First-principles data

hafnium monosulfide in #109
functional: r2SCAN+D3(BJ)
formation energy from the elements: -1.79 eV atom⁻¹

titanium(IV) nitride in #62
functional: PET-OMAD-S+D3(BJ) (machine-learned potential)
formation energy from the elements: -1.61 eV atom⁻¹

AuAsS₄ in #2
functional: PET-OMat-S+D3(BJ) (machine-learned potential)
formation energy from the elements: -0.01 eV atom⁻¹

PdPt₄Fe in #123
functional: PET-OMat-S (machine-learned potential)
formation energy from the elements: -0.13 eV atom⁻¹